Relaxed structures from a DFT study of interstitial Ta in Ga7AlAs8 (F-43m)

They can include metastable forms and reference structures, such as a clean host or a free molecule. Learned potentials proposed many of the starting structures, and made any amorphous part.

A periodic cell (Al8As64Ga56Ta, charge +1, atomic moments summing to 1.3 μB), relaxed in r2SCAN:
129
Lattice="-11.3396 0 11.3396 0 11.3396 11.3396 -11.3396 11.3396 0" pbc="T T T"
As -1.408 1.418 1.408
As -4.244 4.258 1.409
As -7.077 7.091 1.404
As -9.928 9.913 1.411
Ga -2.829 0.007 2.83
Ga -5.659 2.838 2.827
Ga -8.485 5.667 2.826
Ga -11.324 8.519 2.86
Ga -8.534 11.312 2.858
As -4.247 1.419 4.248
As -7.072 4.255 4.246
As -1.409 4.258 4.245
As -9.897 7.092 4.247
As -4.244 7.089 4.245
As -7.067 9.924 4.243
As -9.917 12.773 4.249
As -12.753 9.934 4.253
Ga -5.661 0 5.662
Ga -8.486 2.836 5.658
Ga -2.827 2.838 5.661
Ga -11.298 5.698 5.693
Al -5.658 5.672 5.66
Ga -14.154 8.51 5.68
Ga -8.484 8.512 5.668
Al -11.329 11.349 5.665
As -7.078 1.415 7.08
As -9.896 4.255 7.085
As -4.245 4.255 7.075
As -12.733 7.101 7.083
As -7.072 7.088 7.074
As -1.405 7.091 7.079
As -15.585 9.923 7.081
As -9.912 9.927 7.072
As -4.244 9.923 7.067
As -12.749 12.759 7.072
As -7.084 12.752 7.084
As -9.911 15.595 7.073
Ga -8.495 0.002 8.495
Ga -5.657 2.835 8.489
Ga -11.312 2.863 8.519
Ga -14.157 5.681 8.474
Ga -8.489 5.681 8.494
Ga -2.826 5.667 8.488
Ga -16.996 8.53 8.522
Ga -11.316 8.516 8.503
Ga -5.667 8.51 8.488
Ga -14.163 11.341 8.487
Ga -8.501 11.332 8.502
Ga -2.86 11.314 8.531
Ga -11.328 14.17 8.485
Ga -8.539 17.001 8.538
As -9.918 1.415 9.915
As -12.755 4.264 9.912
As -7.08 4.254 9.902
As -15.579 7.086 9.907
As -9.913 7.084 9.913
As -4.248 7.087 9.902
As -18.423 9.936 9.928
As -12.752 9.922 9.908
As -7.072 9.928 9.912
As -1.415 9.914 9.928
As -15.582 12.751 9.902
As -9.91 12.762 9.91
As -4.25 12.775 9.916
As -12.745 15.589 9.903
As -7.071 15.596 9.909
As -9.943 18.431 9.942
Ga -11.337 0.002 11.335
Ga -14.164 2.843 11.334
Ga -8.523 2.863 11.31
Ga -16.996 5.674 11.33
Al -11.33 5.677 11.331
Ga -5.69 5.693 11.31
Ga -19.837 8.505 11.334
Ga -14.16 8.502 11.331
Ga -8.503 8.516 11.316
Ga -2.863 8.518 11.326
Al -16.981 11.331 11.319
Ga -11.314 11.323 11.315
Al -5.664 11.349 11.328
Ga -14.139 14.144 11.305
Ga -8.481 14.171 11.326
Al -11.332 16.983 11.333
As -12.745 7.086 12.746
As -7.085 7.102 12.734
As -15.576 9.927 12.749
As -18.504 12.688 12.692
As -12.726 12.746 12.729
As -7.071 12.758 12.748
As -15.617 15.554 12.661
As -9.897 15.59 12.743
As -12.719 18.468 12.719
As -9.913 4.264 12.756
As -9.907 9.921 12.752
As -4.253 9.934 12.755
Ga -17.087 14.077 13.996
Ga -14.146 11.348 14.149
Ga -11.291 14.139 14.136
Ga -14.067 17.069 14.092
Ga -11.334 2.843 14.164
Ga -14.165 5.676 14.165
Ga -8.475 5.682 14.158
Ga -16.992 8.504 14.161
Ga -11.33 8.502 14.16
Ga -5.682 8.511 14.155
Ga -8.483 11.339 14.163
Ta -15.537 15.6 15.541
As -9.908 7.086 15.581
As -12.747 9.926 15.578
As -7.08 9.923 15.587
As -9.895 12.748 15.583
As -15.582 12.77 15.574
As -18.371 15.614 15.6
As -12.634 15.558 15.613
As -15.652 18.465 15.65
Ga -11.33 5.674 16.998
Ga -14.161 8.503 16.993
Ga -8.525 8.532 16.997
Al -11.32 11.333 16.981
Ga -17.009 11.352 17.007
Ga -19.817 14.175 17.007
Ga -13.988 14.093 17.076
Al -17.109 17.161 17.105
As -9.93 9.938 18.424
As -15.606 15.62 18.373
As -12.699 12.692 18.497
As -18.507 18.492 18.505
Ga -11.335 8.506 19.838
Ga -17.007 14.176 19.817

A periodic cell (Al8As64Ga56Ta, charge -1), relaxed in r2SCAN:
129
Lattice="-11.3396 0 11.3396 0 11.3396 11.3396 -11.3396 11.3396 0" pbc="T T T"
As -1.413 1.43 1.414
As -4.237 4.255 1.401
As -7.07 7.089 1.401
As -9.916 9.941 1.42
Ga -11.323 8.524 2.848
Ga -8.503 11.344 2.854
As -4.238 1.419 4.238
As -7.073 4.255 4.237
As -1.401 4.255 4.238
As -9.909 7.084 4.242
As -4.238 7.088 4.238
As -7.07 9.92 4.246
As -12.756 9.922 4.26
As -9.908 12.773 4.264
Al -5.655 5.671 5.655
Ga -8.488 8.499 5.651
Al -11.324 11.339 5.659
Ga -14.156 14.173 5.659
As -7.071 1.418 7.07
As -9.902 4.258 7.067
As -4.237 4.255 7.073
As -12.737 7.073 7.057
As -7.07 7.086 7.071
As -1.402 7.089 7.069
As -15.576 9.918 7.073
As -9.906 9.915 7.068
As -4.246 9.919 7.07
As -7.064 12.746 7.065
As -12.734 12.755 7.073
As -9.9 15.592 7.071
Ga -8.499 0.017 8.497
Ga -11.322 2.868 8.504
Ga -8.484 5.665 8.485
Ga -17.009 8.549 8.529
Ga -11.32 8.486 8.476
Ga -5.65 8.499 8.488
Ga -14.157 11.328 8.476
Ga -8.479 11.328 8.481
Ga -2.855 11.344 8.502
Ga -16.99 14.17 8.493
Ga -11.31 14.179 8.479
Ga -14.154 17.008 8.494
Ga -8.527 17.024 8.527
As -9.919 1.434 9.917
As -12.754 4.277 9.906
As -7.067 4.257 9.903
As -15.578 7.091 9.899
As -9.901 7.08 9.904
As -4.242 7.083 9.908
As -12.733 9.908 9.892
As -7.066 9.914 9.908
As -1.421 9.94 9.914
As -18.425 9.962 9.944
As -15.565 12.742 9.892
As -9.894 12.749 9.895
As -4.263 12.772 9.909
As -12.725 15.587 9.895
As -7.072 15.593 9.9
As -9.94 18.443 9.939
Ga -11.338 0.016 11.336
Ga -8.506 2.868 11.32
Al -11.322 5.672 11.323
Ga -19.839 8.517 11.341
Ga -14.158 8.492 11.311
Ga -8.473 8.485 11.323
Ga -2.849 8.524 11.322
Ga -11.303 11.317 11.305
Al -5.658 11.338 11.326
Al -16.979 11.358 11.338
Ga -14.121 14.141 11.292
Ga -8.479 14.179 11.311
Ga -16.974 16.989 11.334
Al -11.339 17.003 11.338
As -15.532 15.546 12.648
As -12.734 7.088 12.735
As -7.054 7.07 12.739
As -15.567 9.91 12.723
As -9.89 9.907 12.734
As -18.456 12.747 12.726
As -12.716 12.73 12.716
As -7.074 12.754 12.734
As -9.897 15.588 12.725
As -12.733 18.472 12.732
As -9.905 4.275 12.755
As -4.259 9.921 12.757
Ga -14.127 11.309 14.126
Ga -17.02 14.093 14.079
Ga -11.294 14.143 14.122
Ga -14.081 17.035 14.08
Ga -14.155 5.676 14.156
Ga -16.989 8.512 14.155
Ga -11.31 8.492 14.158
Ga -8.476 11.328 14.158
Ga -22.652 14.18 14.162
Ga -5.66 14.173 14.155
Ga -19.795 17.012 14.183
Ga -8.495 17.008 14.154
Ga -16.997 19.811 14.183
Ga -14.163 22.67 14.163
As -15.536 12.661 15.537
As -12.649 15.547 15.534
Ta -15.542 15.556 15.54
As -9.899 7.091 15.578
As -12.723 9.909 15.566
As -7.073 9.918 15.577
As -9.893 12.742 15.565
As -18.402 15.691 15.676
As -15.678 18.417 15.679
Ga -14.155 8.512 16.989
Ga -8.53 8.549 17.008
Ga -16.979 11.349 16.98
Al -11.34 11.359 16.976
Ga -14.082 14.094 17.021
Ga -19.791 14.196 16.999
Ga -8.494 14.17 16.989
Ga -22.654 17.013 16.993
Ga -11.335 16.99 16.975
Ga -14.182 19.811 16.997
Ga -16.995 22.671 16.995
Al -17.128 17.142 17.129
As -9.945 9.962 18.423
As -15.675 15.69 18.403
As -12.728 12.747 18.455
As -18.511 18.53 18.511
Ga -11.342 8.518 19.837
Ga -16.998 14.196 19.793
Ga -14.182 17.013 19.795
Ga -14.162 14.18 22.652
Ga -16.993 17.012 22.654

A periodic cell (Al8As64Ga56Ta, atomic moments summing to 0.6 μB), relaxed in r2SCAN:
129
Lattice="-11.3396 0 11.3396 0 11.3396 11.3396 -11.3396 11.3396 0" pbc="T T T"
Ga -8.503 8.509 0.004
As -1.408 1.432 1.423
As -4.242 4.262 1.416
As -7.073 7.095 1.414
As -9.934 9.922 1.421
Ga -5.662 2.84 2.83
Ga -8.492 5.675 2.83
Ga -14.161 11.344 2.84
Ga -11.331 8.517 2.861
Ga -8.53 11.322 2.86
As -4.242 1.426 4.253
As -7.074 4.262 4.25
As -1.407 4.262 4.251
As -9.898 7.1 4.255
As -4.243 7.095 4.251
As -12.748 9.934 4.269
As -7.066 9.933 4.254
As -9.904 12.78 4.269
Ga -8.491 2.841 5.664
Ga -11.304 5.691 5.681
Al -5.659 5.679 5.668
Ga -14.155 8.505 5.694
Ga -8.483 8.518 5.668
Ga -16.997 11.341 5.67
Al -11.32 11.352 5.675
Ga -14.16 14.179 5.673
As -7.074 1.425 7.084
As -9.894 4.266 7.091
As -4.242 4.261 7.084
As -12.725 7.097 7.091
As -7.073 7.096 7.083
As -1.408 7.09 7.081
As -15.581 9.927 7.091
As -9.903 9.931 7.085
As -4.247 9.929 7.077
As -12.743 12.758 7.087
As -7.06 12.756 7.092
As -9.901 15.592 7.078
Ga -8.502 0.015 8.499
Ga -11.33 2.873 8.507
Ga -14.156 5.698 8.497
Ga -8.48 5.68 8.508
Ga -17.01 8.521 8.512
Ga -11.312 8.513 8.506
Ga -5.658 8.508 8.501
Ga -14.164 11.341 8.5
Ga -8.484 11.339 8.503
Ga -2.858 11.338 8.521
Ga -16.994 14.178 8.504
Ga -11.321 14.176 8.497
Ga -14.161 17.01 8.505
Ga -8.532 17.014 8.537
As -9.935 1.431 9.909
As -12.747 4.277 9.928
As -7.066 4.263 9.923
As -15.58 7.1 9.917
As -9.901 7.093 9.924
As -4.246 7.085 9.921
As -18.433 9.934 9.924
As -12.739 9.924 9.914
As -7.067 9.927 9.923
As -1.419 9.935 9.922
As -15.579 12.752 9.914
As -9.9 12.76 9.915
As -4.253 12.772 9.93
As -12.745 15.587 9.92
As -7.074 15.6 9.917
As -9.944 18.438 9.942
Ga -11.342 0.014 11.342
Ga -14.162 2.847 11.335
Ga -8.531 2.869 11.31
Ga -16.996 5.679 11.331
Al -11.32 5.684 11.343
Ga -14.165 8.511 11.331
Ga -8.48 8.505 11.337
Ga -2.855 8.531 11.327
Al -16.995 11.333 11.322
Ga -11.31 11.33 11.325
Al -5.66 11.348 11.341
Ga -14.147 14.145 11.331
Ga -8.481 14.184 11.328
Al -11.336 16.996 11.342
Ga -16.986 17.003 11.357
As -12.743 7.098 12.748
As -15.579 9.925 12.741
As -18.516 12.699 12.688
As -12.718 12.748 12.74
As -7.076 12.762 12.749
As -15.597 15.522 12.729
As -9.895 15.596 12.74
As -12.733 18.472 12.725
As -9.904 4.276 12.77
As -7.055 7.094 12.753
As -9.897 9.921 12.752
As -4.25 9.937 12.764
Ga -17.077 14.037 14.027
Ga -14.149 11.34 14.138
Ga -11.283 14.152 14.139
Ga -14.054 17.085 14.139
Ga -14.161 5.684 14.169
Ga -16.993 8.516 14.167
Ga -11.322 8.505 14.167
Ga -8.479 11.339 14.17
Ga -22.659 14.186 14.177
Ga -19.785 17.016 14.182
Ga -16.995 19.843 14.181
As -15.597 12.739 15.518
As -9.901 7.088 15.584
As -12.744 9.929 15.577
As -7.074 9.928 15.59
As -9.892 12.751 15.583
As -18.337 15.613 15.606
Ta -15.5 15.581 15.577
As -12.604 15.584 15.572
As -15.65 18.468 15.685
Ga -14.16 8.515 17.001
Ga -8.534 8.55 17.003
Ga -16.987 11.367 16.995
Al -11.335 11.356 16.981
Ga -19.783 14.188 17.011
Ga -22.66 17.015 17.005
Ga -14.052 14.148 17.083
Al -17.066 17.148 17.137
As -9.945 9.956 18.427
As -12.729 12.733 18.465
As -15.654 15.693 18.46
As -18.52 18.496 18.483
Ga -11.342 8.514 19.842
Ga -16.997 14.188 19.834

A periodic cell (Al8As64Ga56Ta, charge +2, atomic moments summing to 1.9 μB), relaxed in r2SCAN:
129
Lattice="-11.3396 0 11.3396 0 11.3396 11.3396 -11.3396 11.3396 0" pbc="T T T"
As -1.42 1.418 1.414
As -4.252 4.25 1.414
As -7.094 7.088 1.421
As -9.922 9.916 1.422
Ga -5.676 2.839 2.835
Ga -8.508 5.668 2.843
Ga -11.341 8.501 2.843
Ga -14.17 11.334 2.836
As -4.253 1.417 4.246
As -1.489 4.181 4.177
As -7.084 4.252 4.249
As -12.757 9.926 4.249
As -9.922 7.088 4.253
As -4.261 7.088 4.254
As -7.091 9.918 4.251
As -9.922 12.75 4.254
Ga -0.118 5.55 5.546
Ga -8.508 2.846 5.665
Ga -11.337 5.673 5.668
Al -5.677 5.672 5.667
Ga -14.163 8.501 5.665
Ga -8.507 8.503 5.672
Al -11.337 11.332 5.668
Ga -16.984 11.365 5.698
Ga -14.2 14.15 5.698
As -7.094 1.425 7.084
As -9.922 4.257 7.085
As -4.261 4.258 7.084
As -12.753 7.088 7.085
As -7.087 7.086 7.08
As -1.437 7.087 7.082
As -15.584 9.916 7.085
As -9.924 9.922 7.082
As -4.26 9.918 7.084
As -12.752 12.749 7.083
As -7.092 12.749 7.083
As -9.925 15.57 7.082
Ga -11.342 2.846 8.498
Ga -5.672 2.838 8.509
Ga -14.164 5.668 8.498
Ga -8.507 5.677 8.498
Ga -17.001 8.531 8.528
Ga -11.334 8.504 8.499
Ga -5.684 8.503 8.499
Ga -19.82 11.347 8.526
Ga -14.172 11.339 8.51
Ga -8.506 11.325 8.499
Ga -11.371 14.162 8.531
Ga -14.186 16.98 8.529
Ga -0.132 8.624 8.62
Ga -8.386 16.876 8.618
As -9.923 1.426 9.913
As -12.757 4.252 9.922
As -7.093 4.257 9.913
As -15.584 7.087 9.913
As -9.926 7.085 9.919
As -4.261 7.087 9.915
As -18.411 9.94 9.935
As -12.754 9.918 9.914
As -7.083 9.927 9.923
As -9.922 12.749 9.915
As -15.593 12.758 9.915
As -4.254 12.757 9.923
As -12.771 15.58 9.937
As -9.923 18.427 9.932
As -1.493 9.998 9.994
As -7.013 15.517 9.994
Ga -14.171 2.839 11.33
Ga -8.496 2.838 11.333
Al -11.338 5.671 11.328
Ga -5.674 5.661 11.331
Ga -19.818 8.531 11.343
Ga -14.173 8.515 11.334
Ga -8.506 8.503 11.322
Ga -11.348 11.336 11.332
Al -5.671 11.338 11.334
Al -11.36 16.989 11.341
Ga -16.984 5.701 11.362
Ga -22.648 11.365 11.362
Al -16.994 11.356 11.351
Ga -8.535 14.149 11.365
Ga -14.189 14.16 11.35
Ga -14.201 19.815 11.365
As -9.921 4.258 12.745
As -12.752 7.088 12.744
As -7.092 7.087 12.745
As -9.922 9.918 12.746
As -15.593 9.92 12.753
As -4.254 9.927 12.754
As -18.43 12.757 12.752
As -12.749 12.758 12.753
As -7.083 12.756 12.753
As -15.591 15.601 12.754
As -9.925 15.6 12.758
As -12.75 18.424 12.757
Ga -14.199 5.703 14.146
Ga -8.536 11.368 14.146
Ga -22.647 14.15 14.145
Ga -16.981 19.814 14.145
Ga -17.011 8.514 14.172
Ga -11.371 8.534 14.158
Ga -19.835 11.338 14.173
Ga -14.189 11.355 14.155
Ga -16.994 14.159 14.155
Ga -11.345 14.18 14.175
Ga -19.816 16.979 14.159
Ga -14.17 17.005 14.176
As -7.012 9.997 15.514
As -9.925 7.086 15.566
As -12.771 9.941 15.575
As -15.592 12.757 15.596
As -9.926 12.762 15.597
As -18.408 15.578 15.574
As -12.753 15.596 15.593
As -15.589 18.424 15.596
Ga -8.387 8.622 16.872
Ga -14.186 8.534 16.975
Ga -17.013 11.335 16.997
Al -11.361 11.345 16.985
Ga -19.815 14.163 16.975
Ga -14.171 14.179 17
Al -17.005 16.988 16.985
As -9.923 9.935 18.422
As -12.75 12.761 18.419
As -15.588 15.6 18.42
Ta -21.258 18.43 18.427
As -18.413 18.427 18.422
Ga -14.2 11.369 19.81
Ga -16.981 14.15 19.81

A periodic cell (Al8As64Ga56Ta, charge +4, atomic moments summing to 0.6 μB), relaxed in r2SCAN:
129
Lattice="-11.3396 0 11.3396 0 11.3396 11.3396 -11.3396 11.3396 0" pbc="T T T"
Ga -0.003 0.008 0.005
As -1.411 1.422 1.413
As -4.245 4.256 1.415
As -7.08 7.093 1.402
As -9.916 9.926 1.405
Ga -2.831 0.021 2.829
Ga -5.649 2.841 2.831
Ga -8.462 5.673 2.838
Ga -11.34 8.547 2.839
Ga -5.659 8.475 2.837
Ga -8.537 11.351 2.836
As -4.247 1.423 4.247
As -7.066 4.256 4.245
As -1.413 4.257 4.246
As -9.899 7.109 4.214
As -4.244 7.078 4.244
As -12.755 9.947 4.245
As -7.1 9.911 4.213
As -9.935 12.767 4.243
Ga -2.832 2.842 5.649
Ga -5.656 0.008 5.655
Ga -8.458 2.846 5.662
Al -5.659 5.672 5.66
Ga -14.16 8.548 5.661
Ga -8.501 8.511 5.687
Ga -2.836 8.472 5.661
Al -11.34 11.353 5.66
Ga -8.537 14.172 5.661
Ga -11.185 5.808 5.807
Ga -5.804 11.19 5.813
As -7.082 1.405 7.079
As -9.895 4.221 7.103
As -4.246 4.256 7.066
As -12.783 7.104 7.096
As -7.074 7.087 7.074
As -1.399 7.093 7.078
As -15.597 9.925 7.082
As -9.924 9.939 7.075
As -4.21 9.907 7.105
As -12.756 12.768 7.066
As -7.093 12.794 7.095
As -9.917 15.608 7.081
Ga -11.334 2.846 8.542
Ga -5.67 2.849 8.456
Ga -14.16 5.675 8.54
Ga -8.493 5.695 8.503
Ga -2.842 5.682 8.458
Ga -17.009 8.508 8.499
Ga -11.314 8.51 8.495
Ga -5.685 8.507 8.505
Ga -14.163 11.348 8.46
Ga -8.498 11.329 8.498
Ga -2.836 11.35 8.54
Ga -11.337 14.174 8.462
Ga -5.662 14.172 8.538
As -9.919 1.405 9.918
As -7.092 4.229 9.905
As -12.753 4.256 9.934
As -15.6 7.093 9.92
As -9.922 7.088 9.92
As -4.221 7.104 9.903
As -18.427 9.919 9.916
As -12.782 9.915 9.9
As -7.075 9.939 9.922
As -1.402 9.928 9.917
As -15.622 12.735 9.878
As -9.905 12.793 9.903
As -4.243 12.768 9.935
As -12.725 15.634 9.874
As -7.083 15.608 9.918
As -9.917 18.432 9.917
Ga -14.148 14.16 11.131
Ga -5.773 5.783 11.228
Ga -11.18 11.19 11.198
Ga -8.539 2.849 11.329
Ga -16.997 5.665 11.344
Al -11.337 5.674 11.336
Ga -14.16 8.474 11.335
Ga -8.49 8.505 11.312
Ga -2.843 8.549 11.331
Al -17.016 11.331 11.32
Al -5.661 11.353 11.338
Ga -8.465 14.172 11.337
Al -11.326 17.022 11.325
Ga -14.166 2.841 11.351
As -15.609 9.901 12.725
As -18.456 12.736 12.716
As -12.737 12.745 12.691
As -15.605 15.614 12.738
As -9.888 15.621 12.728
As -12.726 18.468 12.718
As -9.932 4.257 12.751
As -12.753 7.078 12.753
As -7.095 7.106 12.779
As -9.89 9.902 12.788
As -4.246 9.946 12.753
As -7.067 12.769 12.755
Ga -11.349 2.843 14.166
Ga -14.167 5.662 14.169
Ga -8.54 5.681 14.157
Ga -11.335 8.471 14.161
Ga -5.669 8.55 14.156
Ga -14.159 11.168 14.173
Ga -8.46 11.349 14.161
Ga -17.207 14.171 14.187
Ta -14.162 14.171 14.18
Ga -11.161 14.164 14.165
Ga -14.162 17.214 14.184
As -9.92 7.093 15.6
As -12.721 9.897 15.616
As -7.085 9.928 15.597
As -15.642 12.744 15.606
As -9.888 12.735 15.616
As -18.465 15.636 15.618
As -12.736 15.651 15.605
As -15.624 18.473 15.618
Ga -11.342 5.666 16.996
Ga -8.499 8.508 17.009
Al -11.321 11.332 17.018
Al -17.016 17.026 17.017
Ga -14.171 14.172 17.183
As -9.914 9.92 18.428
As -18.426 18.432 18.427
As -12.722 12.736 18.451
As -15.612 15.625 18.455
Ga -19.841 17.016 19.841
Ga -22.671 19.846 19.841
Ga -19.839 22.675 19.84
Ga -19.842 19.846 22.672

A periodic cell (Al4As32Ga28Ta, charge +3, atomic moments summing to 1.2 μB), relaxed in r2SCAN:
65
Lattice="0 11.3396 0 -11.3396 0 0 0 0 11.3396" pbc="T T T"
Ga -2.871 2.814 0.007
Ga -8.422 2.926 0.047
Al -0.032 5.638 0.021
Ga -5.681 5.655 0.01
Ga -8.519 8.461 0.009
Al -5.697 11.31 0.024
Ga -2.953 8.39 0.072
Ga -11.331 -0.001 0.176
As -7.12 1.392 1.412
As -1.467 1.413 1.45
As -9.953 4.221 1.417
As -4.274 4.234 1.418
As -7.103 7.059 1.421
As -1.435 7.066 1.422
As -4.274 9.905 1.426
As -9.917 9.866 1.452
Ga -5.709 2.831 2.818
Ga -0.004 2.799 2.841
Ga -8.508 5.627 2.821
Ga -2.874 5.667 2.828
Ga -5.672 8.462 2.83
Ga -0.045 8.488 2.839
Ga -8.532 11.335 2.84
Ga -2.847 11.293 2.843
As -4.297 1.376 4.211
As -1.404 4.267 4.211
As -9.965 7.039 4.209
As -7.071 9.932 4.213
As -9.946 1.389 4.271
As -7.109 4.227 4.254
As -4.28 7.057 4.265
As -1.447 9.887 4.275
Ga -2.972 2.948 5.491
Ga -8.411 8.38 5.493
Al -0.037 11.313 5.634
Ga -8.521 2.814 5.653
Al -5.7 5.644 5.665
Ga -0.013 5.654 5.668
Ga -2.864 8.472 5.666
Ga -5.682 11.325 5.668
As -1.533 1.49 7.038
As -7.087 1.417 7.067
As -9.917 4.249 7.064
As -4.276 4.237 7.087
As -1.454 7.044 7.074
As -7.109 7.071 7.081
As -9.851 9.812 7.056
As -4.293 9.882 7.073
Ga -2.998 0.038 8.458
Ga -5.676 2.814 8.501
Ga -0.079 2.96 8.454
Ga -2.855 5.637 8.504
Ga -8.519 5.662 8.498
Ga -11.298 8.33 8.467
Ga -5.699 8.479 8.503
Ga -8.367 11.257 8.469
Ta -0.033 11.305 8.499
As -7.073 4.264 9.888
As -4.288 7.048 9.895
As -9.927 1.406 9.962
As -4.304 1.404 9.956
As -1.463 4.244 9.955
As -9.929 7.026 9.96
As -7.084 9.87 9.962
As -1.447 9.88 9.956

A periodic cell (Al4As32Ga28Ta, charge +3, atomic moments summing to 1.2 μB), relaxed in r2SCAN:
65
Lattice="0 11.3396 0 -11.3396 0 0 0 0 11.3396" pbc="T T T"
Ga -2.842 2.823 0.005
Al -0.017 5.647 0.019
Ga -8.524 8.484 0.001
Ga -2.824 8.502 0.018
Al -5.672 11.298 0.026
Ga -5.566 5.822 0.088
Ga -0.091 11.263 0.081
Ga -8.453 2.841 0.17
As -1.432 1.428 1.434
As -4.257 4.246 1.413
As -9.938 4.251 1.444
As -7.108 7.107 1.442
As -1.42 7.075 1.421
As -9.923 9.906 1.415
As -4.248 9.904 1.429
As -7.063 1.365 1.462
Ga -5.667 2.835 2.832
Ga 0 2.818 2.846
Ga -8.502 5.659 2.834
Ga -2.847 5.679 2.833
Ga -0.021 8.506 2.825
Ga -8.515 11.307 2.84
Ga -2.829 11.317 2.831
Ga -5.652 8.498 2.854
As -9.957 1.356 4.242
As -4.222 1.44 4.225
As -1.43 4.24 4.239
As -7.075 4.257 4.242
As -9.896 7.115 4.219
As -4.269 7.062 4.267
As -7.103 9.902 4.256
As -1.427 9.909 4.253
Ga -8.579 2.862 5.521
Ga -0.127 5.832 5.53
Ga -2.861 8.506 5.649
Ga -5.579 11.28 5.551
Ga -2.828 2.833 5.672
Al -5.682 5.657 5.683
Ga -8.501 8.49 5.684
Al -0.02 11.303 5.678
As -10.044 4.275 6.974
As -7.066 1.374 7.089
As -1.45 1.373 7.07
As -4.238 4.256 7.076
As -7.091 7.067 7.095
As -1.45 7.112 7.103
As -9.947 9.88 7.082
As -4.268 9.921 7.089
Ta -8.515 2.865 8.515
Ga -0.152 2.862 8.45
Ga -8.548 5.715 8.494
Ga -2.833 5.66 8.502
Ga -11.336 8.476 8.522
Ga -5.676 8.495 8.496
Ga -8.479 11.17 8.492
Ga -2.835 11.305 8.51
Ga -5.495 2.83 8.569
As -9.925 1.391 9.945
As -1.442 4.254 9.94
As -9.943 7.051 9.947
As -4.221 7.114 9.893
As -1.416 9.896 9.914
As -4.224 1.345 9.968
As -6.986 4.235 10.026
As -7.073 9.874 9.954

A periodic cell (Al8As64Ga56Ta, charge +1, atomic moments summing to 1.3 μB), relaxed in r2SCAN with forces of up to 0.13 eV/Å left:
129
Lattice="-11.3396 0 11.3396 0 11.3396 11.3396 -11.3396 11.3396 0" pbc="T T T"
As -1.409 1.418 1.412
As -4.237 4.256 1.415
As -7.082 7.096 1.419
As -9.917 9.927 1.41
Ga -2.826 -0.001 2.825
Ga -11.334 8.512 2.827
Ga -5.646 2.86 2.854
Ga -8.481 5.682 2.854
As -4.236 1.421 4.249
As -1.409 4.254 4.245
As -9.914 7.098 4.248
As -4.244 7.093 4.243
As -12.744 9.931 4.247
As -7.081 9.927 4.247
As -9.914 12.76 4.241
As -7.07 4.264 4.251
Ga -8.49 2.849 5.645
Ga -2.829 2.849 5.664
Ga -11.312 5.698 5.692
Al -5.659 5.686 5.663
Ga -14.162 8.514 5.657
Ga -8.494 8.51 5.663
Ga -16.981 11.367 5.69
Al -11.331 11.352 5.658
As -7.086 1.427 7.083
As -9.91 4.251 7.082
As -4.25 4.265 7.072
As -12.765 7.085 7.088
As -7.077 7.091 7.076
As -1.411 7.091 7.08
As -15.592 9.912 7.085
As -9.919 9.926 7.067
As -4.245 9.925 7.077
As -12.756 12.761 7.071
As -7.08 12.754 7.074
As -9.921 15.594 7.07
Ga -11.331 2.835 8.5
Ga -5.659 2.852 8.496
Ga -14.166 5.654 8.514
Ga -8.489 5.677 8.496
Ga -2.832 5.674 8.491
Ga -17.02 8.511 8.515
Ga -11.309 8.484 8.476
Ga -5.658 8.502 8.489
Ga -8.469 11.305 8.479
Ga -14.195 11.366 8.476
Ga -11.363 14.201 8.481
Ga -5.654 14.151 8.494
As -9.942 12.719 9.836
As -9.914 1.419 9.917
As -12.739 4.249 9.927
As -7.08 4.257 9.916
As -15.594 7.081 9.916
As -9.909 7.091 9.921
As -4.241 7.091 9.909
As -18.425 9.936 9.927
As -12.822 9.856 9.855
As -7.064 9.921 9.912
As -1.412 9.926 9.916
As -15.584 12.768 9.921
As -4.236 12.753 9.915
As -12.749 15.607 9.913
As -7.053 15.625 9.89
As -9.924 18.437 9.917
Ga -11.421 11.251 11.171
Ga -11.333 0.003 11.332
Ga -14.164 2.833 11.335
Ga -8.499 2.84 11.334
Al -11.33 5.678 11.335
Ga -5.661 5.677 11.324
Ga -19.841 8.51 11.335
Ga -8.483 8.521 11.32
Ga -2.828 8.51 11.329
Al -5.642 11.319 11.312
Al -17.004 11.354 11.335
Ga -14.151 14.191 11.324
Ga -8.414 14.235 11.257
Al -11.362 17.036 11.321
Ga -16.995 5.683 11.362
Ga -14.199 8.482 11.364
As -9.92 4.256 12.745
As -7.085 7.087 12.747
As -9.922 9.942 12.75
As -4.241 9.923 12.743
Ta -9.891 12.778 12.741
As -15.588 15.591 12.745
As -12.757 18.44 12.75
As -12.745 7.09 12.755
As -15.59 9.937 12.752
As -6.988 12.709 12.782
As -18.424 12.761 12.75
As -12.726 12.756 12.759
As -9.967 15.671 12.785
Ga -14.196 17.039 14.147
Ga -16.978 19.824 14.147
Ga -11.33 2.839 14.166
Ga -14.163 5.677 14.174
Ga -8.501 5.666 14.165
Ga -16.999 8.516 14.174
Ga -11.35 8.519 14.179
Ga -8.333 11.241 14.248
Ga -19.837 11.343 14.167
Ga -14.155 11.327 14.182
Ga -17.007 14.175 14.165
Ga -11.441 14.348 14.263
As -9.92 7.091 15.576
As -12.751 9.922 15.598
As -15.584 12.755 15.576
As -9.925 12.76 15.559
As -18.422 15.592 15.583
As -15.591 18.427 15.599
As -7.019 9.855 15.66
As -12.829 15.662 15.665
Ga -11.34 5.678 16.997
Ga -14.172 8.504 17.005
Ga -16.998 11.34 16.997
Al -11.344 11.344 16.987
Ga -19.839 14.174 16.997
Ga -14.202 14.151 17.038
Al -17.016 17.006 17.003
Ga -19.867 19.82 17.036
As -9.929 9.937 18.414
As -12.742 12.755 18.419
As -15.603 15.597 18.43
As -18.422 18.42 18.432
Ga -11.339 8.516 19.835
Ga -14.162 11.339 19.832
Ga -8.502 11.341 19.837
Ga -19.867 17.022 19.832
